At the DFT (r2SCAN) level, ordered Sn0.5Ge0.5Te [Pnma, #62] shows a r2SCAN band gap without spin-orbit coupling of 0.35 eV.
At the r2SCAN+rVV10 level, Ba2AsS3Cl [Pnma, #62] shows an absolute value of the nuclear quadrupole coupling constant of chlorine of 4.32 MHz and a highest-frequency Cl NQR line of 2.16 MHz.
At the DFT (r2SCAN) level, Ba4Ga5 [P63/mmc] shows an absorption cross section per unit volume of a small sphere in water from 400 to 700 nm of 16 μm²/μm³ and an absorption cross section per unit volume of a small sphere in water from 700 to 1350 nm of 4.9 μm²/μm³.
At the r2SCAN shifted to the HSE06 gap level, TlGaP2S7 [C2] shows a refractive index approximately perpendicular to (001) at a wavelength of 589 nm of 2.42, a refractive index n_b at 589 nm of 2.52 and a refractive index for 589 nm light polarised at an angle of 4° to the a-axis of 2.60.